compound; symmetry; case; theory; remark; result
Mo; Im3̄m; W_Mo-N_i pair, 108-site supercell, pair separation 1.94 Å, 4 common host neighbors, N coordinated by 5 Mo; DFT-r2SCAN; not checked against measurements; binding energy (positive if they attract) -0.106 eV
Cu; Fm3̄m; Ni_Cu-C_i pair, 108-atom host supercell; DFT-r2SCAN; not checked against measurements; binding energy (of the most stable configuration found, positive if they attract) 0.527 eV
Ru; P6₃/mmc; Mo_Ru-N_i pair, 96-site supercell, pair separation 3.63 Å, 2 common host neighbors, N coordinated by 6 Ru; DFT-r2SCAN; "not checked against measurements; may not be converged with the k-mesh"; binding energy (positive if they attract) 0.033 eV
NiSi; Pnma; pair of substitutional Ga on the Si site and off-centre substitutional O on the Ni site, MnP prototype, 96-site cell, pair distance d = 3.63 Å vs 4.09 Å between their ideal sites, no host neighbors in common, O 3-fold coordinated by Si; PBEsol on rescaled r2SCAN geometries; "not checked against measurements; may include binding to the vacancy beside O"; binding energy (positive if they attract) -0.005 eV